crystal  space group  system  theory  remark  result
AlN (aluminum nitride)  -  Sc$_\text{Al}$-v$_\text{N}$ complex, charge -2, spin 1/2, about C1 symmetry, nucleus: Al with 3 N at 1.93 to 1.96 Å, 2.77 Å from the atom with the most spin  HSE06  -  e²qQ/h of ²⁷Al -9.29 MHz; EFG asymmetry (V$_{xx}$ − V$_{yy}$)/V$_{zz}$ 0.35; integrated spin magnetization in the atom's Voronoi volume 0.061 electrons; s contribution to the site's PAW-sphere spin magnetisation -0.002 electrons; p-projected spin magnetization within the atom's PAW sphere 0.004 electrons; d contribution to the site's PAW-sphere spin magnetisation 0.006 electrons
cubic ordered AlSb$_{0.125}$As$_{0.875}$  F$\bar{4}$3m, No. 216  point defect Te$_\text{As}$, site 24g of an ordered alloy, 4 Al neighbours, ⟨d⟩ = 2.47 Å  DD-RSH-CAM  -  distance between Te and its nearest neighbor Al in the +1 charge state 2.67 angstrom; tellurium displacement from the lattice site in the +1 charge state 0.01 angstrom
clean Ta(110) surface  -  Si atom (bonded to 4 Ta of the surface) of reacted Si2Cl6 (split into ClSi (on Ta), 5 × Cl (on Ta) and Si (on Ta)), adsorption density 0.81 nm⁻²  r2SCAN ΔSCF on r2SCAN+rVV10 geometries  not checked against measurements; other products may be lower  vacuum-referenced Si 2p3/2 binding-energy shift (work function of the adsorbate-free surface added) vs. gas-phase Si$_{2}$Cl$_{6}$ (Si bonded to 3 Cl and Si) -6.57 eV; initial-state contribution to the Si 2p3/2 core-level shift relative to Si bonded to 3 Cl and Si in gas-phase Si$_{2}$Cl$_{6}$ (work function of the adsorbate-free surface added) -3.06 eV; final-state part of ΔBE(Si 2p3/2) vs. Si bonded to 3 Cl and Si in Si$_{2}$Cl$_{6}$(g) (work function Φ of the adsorbate-free surface added) -3.51 eV
pristine rutile GeO$_{2}$(110) after substitution of 2 Br for each of 5.6 O/nm²  -  in-plane supercell area: 1.07 nm2  r2SCAN+rVV10  a rebuilt layer, which a real surface needn't reach; sensitive to the slab's thickness  mean Bader charge of added Br bonded to 1 Ge -0.40 e; mean Br-Ge bond length for added Br bonded to 1 Ge 2.274 angstrom
amorphous indium gallium zinc oxide with an atomic ratio of In:Ga:Zn = 1:4:1  -  O atom (bonded to 1 In, 2 Ga and 1 Zn; 3.20 Å from the defect) at interstitial H (charge -1; as a hydroxyl; nearest metals Ga at 2.5 Å, Ga at 2.6 Å, In at 2.8 Å, Ga at 2.8 Å and Ga at 3.6 Å)  r2SCAN  not checked against measurements; a learned potential made the glass; metals trap two of the electrons, and in HSE06 such forms are almost never as stable as charge +1; without the cell's charged background, about 0.2 eV higher per unit of positive charge; with the core hole its sign may differ  initial-state ΔBE(O 1s) vs. the O mean in the defect-free film -0.04 eV; initial-state contribution to the O 1s binding energy shift, referenced to the same atom with no defect present -0.61 eV
a-Ga-Zn-O (cation ratio Ga:Zn = 1:2)  -  metal atom (of those within 4 Å) whose 1s level changes most at interstitial H (charge +1)  r2SCAN ΔSCF  not checked against measurements; a learned potential made the glass; some sites include a lasting rearrangement of the glass  site-to-site variation (1σ) in the Zn 2p core-level shift across the 17 sites where the atom in question is Zn 0.39 eV
alpha-quartz silica  -  Sn$_\text{Si}$-Na$_\text{i}$ complex, charge +1, atom: Sn with 4 O at 1.91 to 1.94 Å, part of the defect  r2SCAN  -  ground-state Bader charge of Sn 2.54 e
clean Ge(001)-(2×1) surface  -  band of the rock of PH2 bonded to Ge (one mode per cell) at the reacting site after the step PH3(g) → PH2* + H* (at the two atoms of one dimer (bare Ge and bare Ge)), slab model with a cell area of 2.6 nm²  r2SCAN+rVV10  not checked against measurements; the product may have lower forms  IR intensity per cell with the field normal to the surface 1.4 km/mol
the reaction AlCl* + H* → Al* + HCl* on Al/Cu-terminated θ-CuAl2(101)  -  -  RPBE//rev-vdW-DF2  this method puts whole depositions too far uphill  reaction energy with each species adsorbed separately 1.59 eV
the reaction RuOF4* → RuOF3* + F* on Ru(0001) precovered with 11.8 Si per nm²  -  1.02 nm² cell  rev-vdW-DF2  this method missed its lab check on clean surfaces' barriers; the layer has a lower arrangement that the search missed; the surface itself rearranges; further bonds break past the saddle  energy of the activated complex relative to the reactant in the gas phase -6.89 eV; change in apparent activation energy relative to the clean surface, both measured from the gas phase -2.53 eV
amorphous ZrO$_{2}$ film on amorphous Al$_{2}$O$_{3}$  -  Zr atom (bonded to 5 O at 2.05 to 2.15 Å; 2.4 Å from the defect's centre; 1.0 Å into the amorphous ZrO2 from the interface) at an O vacancy (charge -2; 1.9 Å into the amorphous ZrO2 from the interface) in a stack  HSE06  one small model of the interface; the atoms were relaxed in a higher electronic state  ground-state Zr partial charge from intrinsic atomic orbitals 1.20 e
zinc-blende Si$_{0.5}$Ge$_{0.5}$  -  O$_\text{i}$-O$_\text{i}$ complex, an ordered alloy, charge 0, Cs symmetry, local vibrational mode: the 7th highest of 7, in a phonon gap  r2SCAN  -  fractional contribution of one of the defect's two oxygen atoms to the kinetic energy of the mode 0.29; fractional contribution to the mode kinetic energy from a Si neighbour 1.61 Å away from the O of the defect 0.23; normalised kinetic energy distribution (KED) weight of the Ge atom contributing more to the mode out of 2 nearby 0.14; fraction of the mode's kinetic energy on a nearby Ge atom (smaller contribution of 2 such atoms) 0.14; modal KE fraction on the other defect O 0.05; fractional contribution to the mode kinetic energy from a Ge neighbour 1.81 Å away from the O of the defect 0.02
GaN (gallium nitride)  -  point defect Rh$_\text{Ga}$, charge 0, spin 1, about C3v symmetry, nucleus: N with 3 Ga at 1.92 to 1.95 Å and 1 Rh at 2.07 Å, 2.07 Å from the atom with the most spin, mean of 3 alike  HSE06  -  ¹⁴N principal hyperfine coupling constant (smallest in magnitude) 7.96 MHz; intermediate-magnitude principal value of the ¹⁴N hyperfine tensor 10.9 MHz; A(¹⁴N) principal value (largest in magnitude) 19.5 MHz; core polarisation term of the ¹⁴N isotropic HFCC -4.24 MHz
arsenic vacancy near the interface between Al$_{2}$O$_{3}$ and In-terminated InAs(001)  -  IF 1, upper cation-terminated (001) InAs face against Al$_{2}$O$_{3}$, depth 2.0 Å in InAs, NN: 4 In  HISS  one site in one model; one charge is only metastable; a nearby site is lower; a lower state of another sort isn't counted; includes a wider rearrangement of the stack; the defect moves or rebonds away from this site; not converged with the cell's size; the same calculation in HSE06 missed its lab check  Fermi level position above the InAs VBM where the stable charge state changes between +1 and -1 1.36 eV
amorphous indium gallium zinc oxide with an atomic ratio of In:Ga:Zn = 5:1:3  -  12 O atoms (those within 4 Å of the defect) at an O vacancy (charge +2; the missing O was bonded to 1 In, 1 Ga and 1 Zn; nearest metals Ga at 1.8 Å, Zn at 2.1 Å, In at 2.4 Å, Zn at 3.3 Å and In at 3.4 Å)  r2SCAN  not checked against measurements; a learned potential made the glass; without the cell's charged background, about 0.2 eV higher per unit of positive charge  mean initial-state O 1s core-level shift (CLS) in binding energy vs. the same atoms without the defect 0.04 eV
single Sb adatom at an A step (with a square microfacet) of Co(0001)  -  -  transition-state theory on r2SCAN+rVV10 with RPBE's prefactor  this method missed its lab check on barriers  ledge-diffusion hop rate per path along the step bottom at 25 °C 4.5e+06 s⁻¹; ledge-diffusion hop rate per path along the step bottom at 100 °C 6.3e+07 s⁻¹; ledge-diffusion hop rate per path along the step bottom at 250 °C 1.3e+09 s⁻¹; ledge-diffusion hop rate per path along the step bottom at 400 °C 6.8e+09 s⁻¹
amorphous indium gallium zinc oxide with an atomic ratio of In:Ga:Zn = 1:3:2  -  O atom (bonded to 2 Ga and 2 Zn; 3.88 Å from the defect) at interstitial H (charge +1; as a hydroxyl; nearest metals Ga at 2.3 Å, Ga at 2.4 Å, Zn at 2.5 Å, Zn at 2.9 Å and Ga at 3.1 Å)  r2SCAN  such values missed their lab check; a learned potential made the glass; includes a lasting rearrangement of the glass  ¹⁷O quadrupolar coupling constant C_Q 3.08 MHz; electric-field-gradient (EFG) asymmetry η 0.24
rhombohedral antimony(III) telluride  R$\bar{3}$m, No. 166  point defect K$_\text{Sb}$  r2SCAN+rVV10 with HSE06 band edges + a hydrogenic model with r2SCAN's band mass  an unsure finite-size correction; spin-orbit coupling matters here, and is left out; this method missed its lab check  acceptor ionization energy (0/-) 0.00 eV; E$_{CBM}$ - E(0/-) 0.43 eV; E(-/2-) - E$_{VBM}$ 0.00 eV; E$_{CBM}$ - E(-/2-) 0.43 eV
hexagonal MoP (molybdenum phosphide)  P$\bar{6}$m2, No. 187  free-standing (11$\bar{2}$0) slab, 1.13 nm thick,, slab of 7 atomic layers, ordered N adlayer (5.6 atoms/nm²) on the top surface  RPBE on rescaled r2SCAN geometries  not checked against measurements  adsorption energy per N atom relative to ½ N$_{2}$ (negative = bound, no ZPE) -0.22 eV
a-In-Ga-O (cation ratio In:Ga = 3:1)  -  H atom (neighbours Ga at 1.69 Å (which has 4 O), In at 2.30 Å (5 O), In at 2.32 Å (5 O); nearest O at 2.66 and 2.72 Å) at an O vacancy holding one H (charge +1; as H on metal; the missing O was bonded to 3 In and 1 Ga; nearest metals Ga at 1.8 Å, In at 2.2 Å, In at 2.3 Å, In at 2.8 Å and Ga at 3.4 Å)  HSE06 on r2SCAN geometries  such values missed their lab check, which had only other elements; a learned potential made the glass  C_Q (e²qQ/h) of ²H 0.052 MHz; electric-field-gradient (EFG) asymmetry η 0.33
amorphous Si$_{3}$N$_{4}$ with surface NH$_{2}$ (4.3 nm⁻²) and NH (4.3 nm⁻²)  -  band of the antisymmetric C-H stretch of CH3 bonded to N (the 2nd highest in wavenumber of 3 such; 4 modes per cell) at the reacting site after the step N-H* + Hf(NMe2)4 → N-Hf(NMe2)3* + HNMe2, slab model with a cell area of 1.2 nm²  rev-vdW-DF2  such values missed their lab check in r2SCAN+rVV10; one small patch, and a learned potential made the glass; the product may have lower forms  intensity-weighted harmonic frequency ΣI_iω_i/ΣI_i 2957 1/cm
antipolar orthorhombic Pbca Hf$_{0.5}$Zr$_{0.5}$O$_{2}$ with a terbium cation fraction of 12.5% and a compensating oxygen-vacancy concentration of 3.12% of O sites  -  σ = 0, single SQS configuration, Hf$_{14}$Zr$_{14}$Tb$_{4}$O$_{62}$  r2SCAN  not checked against measurements  shortest pseudocubic lattice parameter 5.082 angstrom; pseudocubic lattice parameter b$_{pc}$, with a$_{pc}$ ≤ b$_{pc}$ ≤ c$_{pc}$ 5.146 angstrom; maximum pseudocubic lattice parameter 5.276 angstrom
O at the Σ17 (530)[001] STGB in bcc W  -  Γ = 1/0.88 atoms/nm²  PBEsol  the same calculation in r2SCAN missed its lab check  solute binding energy at the most stable site relative to an interstitial site in bulk W, negative if bound -2.82 eV
rutile TiO$_{2}$ with 2 Ti replaced by Al and 1 oxygen vacancy in a supercell of 8 formula units  -  film orientation: (101), in-plane lattice: clamped to SnO$_{2}$, space group: P1, configuration: lowest in energy found, axes: ideal rutile cell  LDA  not checked against measurements; the film keeps a shear from its dopants' order  lattice constant a 4.692 angstrom; unit cell parameter b 4.725 angstrom; unit-cell edge length c 2.891 angstrom